First-principles data

| Crystal | Symmetry | Theory | Result |
|---|---|---|---|
| AgHgO₈S₂ | C2/m | r2SCAN shifted to the HSE06 gap | refractive index at 589 nm for light polarized at 35° to b 1.86; principal refractive index at 589 nm (42° from a) 1.72; refractive index at 589 nm at 28° to the c axis 2.42 |
| C₂₁H₂₃NO₅S | P1 | r2SCAN+rVV10 shifted to the HSE06 gap | refractive index at 589 nm for light polarized at 48° to b 1.69; refractive index at 589 nm for light polarized at 42° to b 1.74; principal refractive index at 589 nm (41° from a) 1.82 |
| AlBaH₄I | C2/m | r2SCAN shifted to the HSE06 gap | principal refractive index at 589 nm (17° from a) 1.92; n (E ∥ b, λ = 589 nm) 1.93; refractive index at 589 nm at 18° to the c axis 1.94 |
| Cl₆HoTb | C2 | r2SCAN+rVV10 shifted to the HSE06 gap | refractive index at 589 nm normal to the ab plane 1.74; refractive index along the a axis at 589 nm 1.77; n (E ∥ b, λ = 589 nm) 1.77 |
| C₇H₂BrCl₂N | P2₁/c | r2SCAN+rVV10 shifted to the HSE06 gap | principal refractive index at 589 nm (9° from a) 1.67; n (E ∥ b, λ = 589 nm) 1.96; refractive index at 589 nm nearly normal to the ab plane 2.19 |
| C₉H₁₂BNO₄ | P2₁ | r2SCAN+rVV10 shifted to the HSE06 gap | n (E ∥ b, λ = 589 nm) 1.65; refractive index at 589 nm nearly parallel to a* 1.81; refractive index at 589 nm at 9° to the c axis 1.91 |
| Br₅FrK₄ | Immm | r2SCAN+rVV10 shifted to the HSE06 gap | refractive index along the a axis at 589 nm 1.64; n (E ∥ b, λ = 589 nm) 1.65; c-axis refractive index at 589 nm 1.65 |
| BaMg₂O₈V₂ | I4₁/acd | r2SCAN shifted to the HSE06 gap | n(E ⊥ c) at 589 nm 2.04; c-axis refractive index at 589 nm 2.00 |